DFT results

With r2SCAN+U, we obtain for Mn2Mo3O8 (R3m) a ρ of 5.63 g cm⁻³ and a formation energy ΔE_cp relative to the most competing phases of 158 meV/atom. Measurements on Mn2Mo3O8 (P63mc) find a density of 5.85 g/cm³ (X-ray lattice constants).

Calculations on Co2NiPd (P4/nmm) with r²SCAN yield a ρ of 9.85 g cm⁻³, a formation energy ΔE_cp relative to the most competing phases of 67 meV/atom, an atomization energy per atom of 4.51 eV atom⁻¹ and a DOS at E_F of 0.80 per eV per atom.

With PBE, we obtain for Cu2Eu4S5 (P-3m1) a ρ of 6.19 g cm⁻³, an atomization energy per atom of 4.35 eV atom⁻¹ and a DOS at E_F of 0.35 per eV per atom.

With r²SCAN, we obtain for AlCa3N3 (C2/m) a ρ of 3.11 g cm⁻³, a formation energy ΔE_cp relative to the most competing phases of 34 meV/atom and an atomization energy per atom of 4.63 eV atom⁻¹. In experiments on AlCa3N3 (monoclinic, P21/c), the density is 2.993 g/cm³ (single crystal, calculated from X-ray cell).

With r²SCAN, we obtain for Ir2RhSn3Y3 (P-62m) (non-spin-polarized) a ρ of 9.77 g cm⁻³, an atomization energy per atom of 5.58 eV atom⁻¹ and a DOS at E_F of 0.50 per eV per atom.

With r2SCAN+D3, we obtain for Cl4Cu3 (P-43m) a ρ of 3.89 g cm⁻³ and a DOS at E_F of 0.764 per eV per atom.

Calculations on O4PbS (I4_1/a) with r²SCAN yield a ρ of 6.34 g cm⁻³, a formation energy ΔE_cp relative to the most competing phases of 32 meV/atom and an atomization energy per atom of 4.41 eV atom⁻¹. Experiment gives O4PbS (Pnma) a cohesive energy of 2390.4 kJ/mol, or 4.1291 eV per atom (standard enthalpy of atomisation at 298 K). Experiment gives O4PbS (anglesite, Pnma) a density of 6.2 g/cm³.

With rev-vdW-DF2, we obtain for Br2Te2Th (C2/m) a ρ of 6.29 g cm⁻³, a formation energy ΔE_cp relative to the most competing phases of 22 meV/atom and a DOS at E_F of 0.23 per eV per atom.

Calculations on BeCr6GeO12 (R3c) with r2SCAN+U yield a ρ of 5.15 g cm⁻³ and a formation energy ΔE_cp relative to the most competing phases of 58 meV/atom.

Calculations on As4Be4NaRb3 (Cm) with r2SCAN+rVV10 yield a ρ of 3.38 g cm⁻³ and an atomization energy per atom of 3.13 eV atom⁻¹.

Calculations on Au3CsSe2 (P-3m1) with PBEsol yield a ρ of 8.24 g cm⁻³.

With r²SCAN, we obtain for In3Zr (Pm-3m) a ρ of 8.07 g cm⁻³, an atomization energy per atom of 3.50 eV atom⁻¹ and a DOS at E_F of 0.49 per eV per atom.

With r2SCAN+U, we obtain for FeO (C2/m) a ρ of 3.24 g cm⁻³ and a formation energy ΔE_cp relative to the most competing phases of 171 meV/atom. In the lab, FeO (cubic, Fm-3m) shows a density of 5700 kg/m³ (298 K).

With r2SCAN+U, we obtain for Cl8Li6Ni (Fm-3m) a ρ of 2.40 g cm⁻³ and a formation energy ΔE_cp relative to the most competing phases of -1 meV/atom.

Calculations on AsLiSr (P-62m) with PBE yield a ρ of 3.87 g cm⁻³, a formation energy ΔE_cp relative to the most competing phases of 22 meV/atom and an atomization energy per atom of 3.07 eV atom⁻¹.

With r²SCAN, we obtain for Hf4Rh7Si6 (Im-3m) a ρ of 10.41 g cm⁻³, a formation energy ΔE_cp relative to the most competing phases of -2 meV/atom, an atomization energy per atom of 6.43 eV atom⁻¹ and a DOS at E_F of 0.31 per eV per atom.

With PBE, we obtain for BrLuO (R-3m) a ρ of 6.72 g cm⁻³, a formation energy ΔE_cp relative to the most competing phases of -57 meV/atom and an atomization energy per atom of 5.74 eV atom⁻¹.

With r²SCAN, we obtain for cubic C2N2Zn (P-43m) a ρ of 1.91 g cm⁻³, a formation energy ΔE_cp relative to the most competing phases of 284 meV/atom and an atomization energy per atom of 5.09 eV atom⁻¹. In experiments on it, the density is 1.852 g/cm³ (C3, cubic).

With r2SCAN+U+rVV10, we obtain for RbMnO2 (P21/c) a ρ of 5.26 g cm⁻³.

With r²SCAN, we obtain for K2PdSb2 (Cmcm) a ρ of 4.53 g cm⁻³, a formation energy ΔE_cp relative to the most competing phases of 133 meV/atom, an atomization energy per atom of 2.64 eV atom⁻¹ and a DOS at E_F of 0.43 per eV per atom.

With r2SCAN+rVV10, we obtain for Ac2ThSnS3 (Cc) a ρ of 7.83 g cm⁻³, a formation energy ΔE_cp relative to the most competing phases of 160 meV/atom and an atomization energy per atom of 5.68 eV atom⁻¹.

With r²SCAN, we obtain for GeLi2O4Pb (I-42m) a ρ of 6.14 g cm⁻³, a formation energy ΔE_cp relative to the most competing phases of 35 meV/atom and an atomization energy per atom of 4.53 eV atom⁻¹.

With r²SCAN, we obtain for PSbSn2 (P4/nmm) (non-spin-polarized) a ρ of 6.15 g cm⁻³, an atomization energy per atom of 3.04 eV atom⁻¹ and a DOS at E_F of 0.441 per eV per atom.

Calculations on CaLiSb (P-62m) with r²SCAN yield a ρ of 3.72 g cm⁻³ and an atomization energy per atom of 3.17 eV atom⁻¹.

Calculations on NaSrP (P-62m) with LAK yield a ρ of 3.09 g cm⁻³ and a formation energy ΔE_cp relative to the most competing phases of -75 meV/atom.

With r²SCAN, we obtain for C2V3 (Cmcm) a ρ of 6.06 g cm⁻³, a formation energy ΔE_cp relative to the most competing phases of 27 meV/atom, an atomization energy per atom of 6.44 eV atom⁻¹ and a DOS at E_F of 0.45 per eV per atom.

With r2SCAN+rVV10, we obtain for KMg2P3Sr2 (R-3m) a ρ of 2.75 g cm⁻³ and an atomization energy per atom of 3.35 eV atom⁻¹.

Calculations on CaCl5Cs2Rb (Pmc2_1) with r2SCAN+rVV10 yield a ρ of 2.89 g cm⁻³, a formation energy ΔE_cp relative to the most competing phases of 34 meV/atom and an atomization energy per atom of 3.73 eV atom⁻¹.

Calculations on Sb5TiU3 (P6_3/mcm) with r²SCAN yield a ρ of 9.87 g cm⁻³, a formation energy ΔE_cp relative to the most competing phases of -62 meV/atom, an atomization energy per atom of 4.45 eV atom⁻¹ and a DOS at E_F of 0.62 per eV per atom.

Calculations on CrO2Sr (Cmcm) with r2SCAN+U+rVV10 yield a ρ of 4.92 g cm⁻³ and a formation energy ΔE_cp relative to the most competing phases of 72 meV/atom.

With r²SCAN, we obtain for SrPd2Si2 (I4/mmm) a ρ of 6.40 g cm⁻³, an atomization energy per atom of 4.63 eV atom⁻¹ and a DOS at E_F of 0.54 per eV per atom.

With PBE, we obtain for NiSb2Zr6 (P-62m) a ρ of 7.31 g cm⁻³, a formation energy ΔE_cp relative to the most competing phases of -46 meV/atom, an atomization energy per atom of 5.85 eV atom⁻¹ and a DOS at E_F of 0.81 per eV per atom.